Calculated properties

cubic Mg2Ni6N (Fm-3m, cubic) was studied in r2SCAN, where its saturation magnetic polarisation Js equals 0.092 T and its spin polarization ratio at the Fermi level equals 52 %.
Within r2SCAN, Hf3MoFe8 (R3m) is found to have a saturation magnetic polarisation Js of 1.16 T and a spin polarization ratio at the Fermi level of 7 %.
Within r2SCAN+rVV10, monoclinic FrPu2Cl6 (C2/m, monoclinic) is found to have a saturation magnetic polarisation Js of 0.38 T.
orthorhombic NpPu2F11 (Ibam, orthorhombic) was studied in r2SCAN+U, where its saturation magnetic polarisation Js equals 0.57 T and its spin polarization ratio at the Fermi level equals 100 %.
Within r2SCAN+rVV10, Li3Ce3PuSe8 (R-3m) is found to have a saturation magnetic polarisation Js of 0.21 T and a spin polarization ratio at the Fermi level of 100 %.
orthorhombic NiPd6Au2 (Fmmm, orthorhombic) was studied in r2SCAN, where its saturation magnetic polarisation Js equals 0.19 T and its spin polarization ratio at the Fermi level equals -40 %.
Within r2SCAN+U, Ce2I3Cl3 (P-6) is found to have a saturation magnetic polarisation Js of 0.091 T.
NiCoPuO6 (P-31c) was studied in r2SCAN+U, where its saturation magnetic polarisation Js equals 0.36 T.
MgTi4S8 (R-3m) was studied in r2SCAN, where its saturation magnetic polarisation Js equals 0.042 T and its spin polarization ratio at the Fermi level equals 5 %.
trigonal TiNi3Zn2 (P-3m1, trigonal) was studied in r2SCAN, where its saturation magnetic polarisation Js equals 0.006 T and its spin polarization ratio at the Fermi level equals -7 %.
Within r2SCAN, rhombohedral Fe2Co4GaSi (R-3m, rhombohedral) is found to have a saturation magnetic polarisation Js of 1.44 T and a spin polarization ratio at the Fermi level of 100 %.
Within r2SCAN, tetragonal LaY2In (I-4m2, tetragonal) is found to have a saturation magnetic polarisation Js of 0.16 T and a spin polarization ratio at the Fermi level of 22 %.